bare Ru(0001) versus amorphous TiO2 with 4.1 OH per nm², initial uptake of tricarbonyl(trimethylenemethane)ruthenium after the inhibitor acetic acid (100 Pa; a full layer wherever it stays), precursor at 10 Pa
functional: transition-state theory on optB88-vdW//r2SCAN+rVV10 (no better than guessing on published processes)
remark: r2SCAN+rVV10 missed its lab check on sticking probabilities; first steps on ideal surfaces, not a film's selectivity; one patch of a glass that a learned potential made; this approach missed its lab check on selectivity; uptake on Ru(0001) is rough; uptake on TiO2 may be too high
log10 of the uptake selectivity for Ru(0001) over TiO₂ (ratio of rates) at 150 °C: -10.1
log10 of the uptake selectivity for Ru(0001) over TiO₂ (ratio of rates) at 250 °C: -8.3
log10 of the uptake selectivity for Ru(0001) over TiO₂ (ratio of rates) at 350 °C: -7.0